Within RPBE at r2SCAN's lattice, Mg on In's site next to Si on In's site in bixbyite In2O3 (Ia-3) (charge 0, C1 symmetry, local vibrational mode: the highest of 6 found about its light atoms, mainly a stretch of O-Si) (remark: its lab check passed, but had no case like this; the structure may be metastable in r2SCAN; further local modes may be missing) is found to have an ω_harm of 751 cm⁻¹.
the gas-phase dissociative ionization e⁻ + Nb(O)HEt2 → Nb(O)Et2 + H⁺ + 2 e⁻ was studied in r2SCAN-D4//ωB97X-D3(BJ) (remark: not checked against measurements), where its thermodynamic threshold (T = 0 K) equals 16.57 eV.
a Ga dangling bond (backed by three As) near the interface of HfO2 on GaAs(110) (1.0 Å into the GaAs from interface 1, the upper (110) face of GaAs against HfO2, total charge 0, reaction: Ga• + H2 → Ga-H + H) was studied in LC-ωPBE (remark: one path at one site in one model; an end point may not be fully relaxed; not checked against measurements), where its reaction energy at infinite separation of reactants and products equals 1.18 eV.
Within PBEsol (partly with r2SCAN force constants) + T-matrix and Boltzmann transport, the Gd_{C} defect in 4H-CSi (polytype 4H, C k-site, charge state +2, 1 unpaired e⁻, Gd relaxed off-site, carrier scattering excluded, direction-averaged) (remark: the same calculation in r2SCAN missed its lab check on dopants that give free carriers; the defect's scattering is probably a little low; leaves out scattering by the defect's spin or reorientation; may not be converged in the phonon mesh; from a small supercell, whose images affect the defect strongly; rough, as its distortion may be an artifact of one k-point) is found to have a lattice thermal conductivity κL (300 K, 1e17 defects/cm³) of 418 W/m·K, a κL at 300 K with 1 × 10¹⁸ defects/cm³ of 375 W/m·K, a 300 K lattice thermal conductivity at a defect density of 1E19 cm-3 of 230 W/m·K and a lattice thermal conductivity (LTC) with 1 × 10^20 defects/cm^3 at T = 300 K of 77.0 W/m·K.
A loss peak (mostly the O-H stretch of OH bonded to Sn; the higher in wavenumber of 2 such) in the infrared difference spectrum (after less before, reacting groups only, field normal to the surface, 20 cm-1 line width) of the step Sn-O-H* + HfCl4 → Sn-O-HfCl3* + HCl (earlier: SnCl4 binds at O-H and loses Cl as HCl, then H2O replaces the grafted group's Cl with OH, releasing HCl (three times)) on α-cristobalite SiO₂(101) with a single-silanol density of 4.9 nm⁻² (in-plane cell area of 1.6 nm²) was studied in r2SCAN+rVV10 (remark: such values missed their lab check in r2SCAN+rVV10; the product may have lower forms), where its harmonic vibrational wavenumber ν̃ equals 3801 cm⁻¹.
A surface Mo atom (bonded to 10 Mo, and to O of the adsorbate; 0.1 Å above the adsorbate-free surface's top heavy atom; one of 3 alike) beside intact adsorbed Hf(OiPr)4 on clean Mo(110) (coverage 0.65 × 10¹⁴ cm⁻²) was studied in RPBE ΔSCF on r2SCAN+rVV10 geometries (remark: its lab check passed, but had no case like this), where its EB(Mo 3d5/2) (EF = 0, calibrated to one experimental line) equals 227.88 eV and its molybdenum 3d5/2 core-electron binding energy shift (ΔCEBE) from the same level in the substrate equals -0.02 eV.
hexagonal La₂O₃(0001), clean at the outset, after O→F exchange of 1.7 O per nm² with 2 F per O removed (surface area of 1.20 nm² per cell) was studied in rev-vdW-DF2//r2SCAN+rVV10, where its vacuum level shift relative to the unmodified surface, referenced to the electrostatic potential deep in the slab equals 0.21 eV.
Within r2SCAN, vacancy-mediated iron diffusion in cubic Al₂Au (Fm-3m, #225) (substitutional on the Al site, paired with V_Al) is found to have a QTAIM (Bader) net atomic charge of Fe at the saddle point of 0.56 e, a Fe magnetic moment at the saddle point of 3.18 μB, a relaxation volume at the saddle point of -0.1 Å³, a shortest Fe-Au interatomic distance at the saddle point of 2.61 Å and a shortest Fe-Al interatomic distance at the saddle point of 2.83 Å.
An ordered alloy with silicon at a site fraction x = 1/8 on the titanium sublattice of NTi (Fm-3m, #225) (neutral Ti7SiN8 cell of symmetry Fm-3m, in tension along [100], other stresses relaxed) was studied in r2SCAN, where its volume change at 1% tensile strain equals 0.6 %, its volume change at 2.5% tensile strain equals 1.6 %, its volume change at 5% tensile strain equals 3.3 %, its volume change at 7.5% tensile strain equals 5.0 %, its volume change at 10% tensile strain equals 6.8 % and its volume change at 12.5% tensile strain equals 8.5 %.
Within PBEsol, the Ge impurity on the (111) surface of cubic Cu (Fm-3m, #225) ((332) vicinal, no reconstruction, step B (close-packed, triangular microfacet), 11.7 Å terraces, Ge_ad on the terrace (fcc hollow), 1 Ge/7.6 Å of step) is found to have a Δz above the unrelaxed top layer of the terrace of 1.77 Å and a shortest germanium-copper distance of 2.37 Å.
The reaction AlMe3 → AlMe2* + Me* (dissociative adsorption) on clean Pt(111) (A = 1.07 nm² per surface cell) was studied in RPBE//r2SCAN+rVV10 (remark: not checked against measurements; its electronic state is in doubt; other bonds change too), where its reaction energy from separated reactants to product equals -2.02 eV.
Within rev-vdW-DF2 on r2SCAN+rVV10 geometries, the reaction Al-O + HBr → Al-Br + H-O of one molecule with one Al-O bond in amorphous-phase Al₃O₃N (one typical site, r(Al–O) = 1.84 Å, CN of attacked Al = 4 O + 1 N, CN of leaving O = 3 Al, θ(Al–O–Al) = 95°, 122° from the reacting bond) (remark: barely checked against measurements; a learned potential made the glass; other bonds change too; probably about 0.2 eV too low, to judge by coupled cluster on molecules; the search is unsure in glasses with a metal; the attacked bond doesn't fully break) is found to have a saddle-point energy (isolated molecule + pristine glass taken as zero) of 4.36 eV and a barrier to reaction from the molecule's energetically most favourable state beside the bond of 0.38 eV.
H₂ on Al/Co-terminated CoAl(110) with 3.3 preadsorbed I atoms/nm² (in-plane cell area 0.91 nm²) was studied in r2SCAN+rVV10//rev-vdW-DF2 (remark: the same calculation in rev-vdW-DF2 missed its lab check on clean surfaces; an adsorbed state may be short-lived; only a state on top of the layer, and a chemisorbed one may have been missed; it may split as it lands; the slab's lower magnetic state isn't used), where its binding energy to the surface (negative if bound) equals -0.05 eV.
a RuAl(110)/FE-Hf₀.₅Zr₀.₅O₂(001) (Pca2_1)/RuAl(110) junction at zero bias (short circuit) (8 cation planes thick, ordered alloy, CsCl-type RuAl strained to fit the film, abrupt single-domain model, polarization counted from cubic fluorite, with 1/2 O removed and 1/2 F added for each outermost cation at its top interface, polarized away from the top interface) was studied in PBEsol on r2SCAN+rVV10 geometries (remark: not checked against measurements), where its out-of-plane electric field E_film (negative if opposed to the polarization P) equals 0.9 MV/cm.
O-covered Au(111) at a coverage of 6.9 O atoms/nm², starting from the clean surface (surface area of 0.87 nm² per cell) was studied in r2SCAN+rVV10 (remark: a rebuilt layer, which a real surface needn't reach; this method missed its lab check on level shifts), where its Φ equals 6.48 eV and its Φ(modified) − Φ(unmodified) equals 1.21 eV.
Ba/Nb-codoped HfO₂ in the antipolar Pbca phase, 3.12 cation% Ba and 6.25 cation% Nb (stress-free, Hf₂₉Nb₂BaO₆₄ SQS supercell, one configuration) was studied in HSE06 on r2SCAN+rVV10 geometries (remark: not checked against measurements), where its HOMO offset relative to the polar orthorhombic Pca2_1 phase, with levels aligned at the anions equals 0.08 eV and its conduction band minimum relative to that of the polar Pca21 phase (aligned at the anions) equals 0.04 eV.
Within HSE06, a missing O atom near the interface of noncrystalline SiO₂ with the β-Ga₂O₃(010) surface (4.3 Å from interface 1 in a-SiO₂, coordinated by 2 Si) (remark: one site in one model; a metastable level; this method missed its lab check) is found to have a vertical level above valence band of β-Ga2O3 (charge +1 to 0) of 3.35 eV, a lattice relaxation energy following the vertical +1 → 0 transition of 2.07 eV and a ΔQ between the relaxed geometries of charge states +1 and 0 of 2.6 amu^½ Å.
Within r2SCAN+rVV10, Ca/Sn co-doped rocksalt AlN with 4.17% Ca and 4.17% Sn on the cation sites (stress-free, Al₄₄Ca₂Sn₂N₄₈ SQS supercell, one configuration) is found to have a N effective coordination number of 5.8 and an average bond length of N of 2.042 Å.
An H atom (of a hydroxyl; nearest O at 1.000 and 1.65 Å; its O has Ga at 1.88 Å (which has 4 O), In at 2.21 Å (6 O)) at interstitial H (charge +1; as a hydroxyl; nearest metals Ga at 2.3 Å, In at 2.6 Å, Ga at 2.8 Å, Ga at 2.8 Å and Ga at 2.9 Å) in amorphous In-Ga-Zn-O (In:Ga:Zn = 1:2:1) was studied in r2SCAN (remark: such values missed their lab check, which had only other elements; a learned potential made the glass), where its electric quadrupole coupling constant C_Q of the ²H nucleus equals 0.195 MHz and its asymmetry parameter η of the electric field gradient tensor equals 0.09.
An O atom (bonded to 2 In and 2 Zn; to 3 In and 1 Zn without the defect; 2.58 Å from the defect) at an O vacancy holding two H (charge 0; as two H on metals; the missing O was bonded to 4 In; nearest metals In at 2.1 Å, In at 2.2 Å, In at 2.5 Å, In at 2.5 Å and Ga at 3.6 Å) in amorphous In-Ga-Zn-O (In:Ga:Zn = 3:1:2) was studied in r2SCAN (remark: such values missed their lab check; a learned potential made the glass), where its electric quadrupole coupling constant C_Q of the O-17 nucleus equals -3.06 MHz and its asymmetry parameter η of the electric field gradient tensor equals 0.36.
Within r2SCAN with semicore states, an In atom (bonded to 4 O at 2.00 to 2.17 Å) in amorphous In-Ga-Zn-O (In:Ga:Zn = 3:2:1) (pristine, quenched model 8) (remark: such values missed their lab check, which had only other elements; a learned potential made the glass) is found to have a ¹¹⁵In quadrupolar coupling constant C_Q of -468 MHz.
The etch step F(g) → F (on the site's own Si), with the surface's Si-Si (the named bond) parted (the first reaction of F• near the Si-Si back bond of (*Si)2SiCl2; once the site has reacted with 1 Cl2) on Cl-terminated Si(100)-(2×1), one Cl per dimer atom (surface area of 1.18 nm² per cell) was studied in HSE06-D3(BJ)//r2SCAN+rVV10 (remark: not checked against measurements; includes the strain of a crowded layer), where its adsorption energy of the unreacted molecule (negative = exothermic) equals -0.32 eV.
HBr adsorbed on β-Si3N4(0001) with 6.0 Si-H and 6.0 NH per nm² (coverage 0.67 per nm², intact) was studied in r2SCAN+rVV10 (remark: at best metastable, as a reacted form is lower in r2SCAN+rVV10), where its surface deformation energy equals 0.04 eV, its molecular deformation energy on adsorption equals 0.06 eV, its interaction energy of the deformed adsorbate and surface equals -0.45 eV, its non-local van der Waals contribution to the adsorption energy equals -0.11 eV, its ΔE_ZPE on adsorption equals 0.04 eV and its highest harmonic wavenumber of the adsorbate equals 1846 cm⁻¹.
Sn dissolved in hexagonal MoP (P-6m2, #187) (chemical potentials bounded by the elemental phases or spontaneous vacancy formation, competing compounds not considered) was studied in RPBE on r2SCAN geometries (remark: not checked against measurements), where its activation energy for interstitial diffusion at equilibrium under Mo-rich conditions, referenced to the most stable site equals 8.68 eV and its activation energy for interstitial diffusion at equilibrium under P-rich conditions, referenced to the most stable site equals 7.42 eV.
Within HSE06, Mg on Al's site next to Mg on Al's site in wurtzite AlN (P63mc) (charge -1, spin 1/2, about Cs symmetry, nucleus: Mg with 4 N at 1.99 to 2.14 Å, part of the defect, 2.14 Å from the atom with the most spin) (remark: the isotropic part lacks core polarization) is found to have a magnesium-25 hyperfine interaction along the principal axis of weakest coupling of 1.41 MHz, an intermediate-magnitude principal value of the ²⁵Mg hyperfine tensor of 6.73 MHz and a ²⁵Mg HFC principal component Aii (largest in magnitude) of 6.78 MHz.
An O atom (bonded to 3 In; 3.54 Å from the defect) at interstitial H (charge -1; as H on metal; nearest metals Ga at 1.7 Å, In at 1.9 Å, Zn at 2.8 Å, Zn at 2.9 Å and Zn at 3.2 Å) in amorphous In-Ga-Zn-O (In:Ga:Zn = 1:1:2) was studied in LAK on r2SCAN geometries (remark: such values missed their lab check; a learned potential made the glass; usually not the lowest form at this charge), where its electric quadrupole coupling constant C_Q of the O-17 nucleus equals 5.42 MHz.
the Ta(SiH₃)Cl₃ + Cl⁻ channel of DEA to gaseous Ta(SiH₃)Cl₄ was studied in CCSD(T)//ωB97X-D3(BJ) (remark: not checked against measurements), where its thermodynamic threshold (T = 0 K) equals 0.33 eV.
Cu replacing Sc at the coincidence-site interface joining the (111) face of Al₃Sc to the N-terminated (000-1) face of wurtzite AlN (most compressed Sc site, solute density 1/1.16 nm⁻², coincidence cell 4:13, twist 13.9°, ε(AlN) = 3.2%, 3.2%) was studied in r2SCAN (remark: not checked against measurements; an idealized interface, with no sites tried inside the AlN; the solute relaxes over 1 Å off that site), where its solute binding energy relative to a substitutional site in bulk Al₃Sc, negative if bound equals -0.78 eV.
The step edge parallel to [1-10] between (110) terraces of cubic Rh (Fm-3m, #225) (non-reconstructed (5 5 -1) vicinal slab, 1 ML step height, 9.4 Å terrace width) was studied in PBEsol (remark: rough, as it depends on the slab's thickness; such dipoles came out smaller than the few measured ones), where its dipole moment per step-edge period μ_step (positive for a work function decrease) equals -0.057 D.
a free-standing (-111) slab of monoclinic (P21/c) HfO₂ with 6 cation layers (2×1 cell, bare, 2 La_Hf + 1 V_O per 87 Å² cell, dopants in the second cation layer) was studied in r2SCAN+rVV10 (remark: not checked against measurements), where its average effective coordination number of La equals 6.65, its average La bond length equals 2.386 Å, its average Bader charge of La equals 2.12 e, its minimum distance between lanthanum atoms equals 3.61 Å, its d_min(La–V_O) equals 1.71 Å and its mean bond-vector change far from the dopant atoms equals 0.02 Å.
Within transition-state theory with Eckart tunneling on r2SCAN-D4//ωB97X-D3(BJ), the gas-phase protolysis ReF6 + HCl → ReClF5 + HF (remark: the same calculation in ωB97M-V missed its lab check on rates; strong spin-orbit coupling is left out) is found to have a log₁₀ of the second-order rate constant (cm³ molecule⁻¹ s⁻¹) in the infinite-pressure limit at 100 °C of -25.1, a log₁₀ of the second-order rate constant (cm³ molecule⁻¹ s⁻¹) in the infinite-pressure limit at 200 °C of -22.6, a log₁₀ of the second-order rate constant (cm³ molecule⁻¹ s⁻¹) in the infinite-pressure limit at 300 °C of -20.9 and a log₁₀ of the second-order rate constant (cm³ molecule⁻¹ s⁻¹) in the infinite-pressure limit at 400 °C of -19.7.
Within PBEsol on r2SCAN geometries, dissolved Li in ScAl (Pm-3m) (rich limits set by the pure elements or spontaneous vacancies, ignoring other compounds) (remark: the same calculation in r2SCAN missed its lab check; this route is in doubt) is found to have a Q (V_Sc mechanism, equilibrium, Sc-rich, from the most stable site) of 3.93 eV, a Sc-rich equilibrium activation enthalpy of diffusion via V_Al, with its most stable site as the zero of energy of 3.38 eV, an Al-rich equilibrium activation enthalpy of diffusion via V_Sc, with its most stable site as the zero of energy of 2.10 eV and a Q (V_Al mechanism, equilibrium, Al-rich, from the most stable site) of 5.28 eV.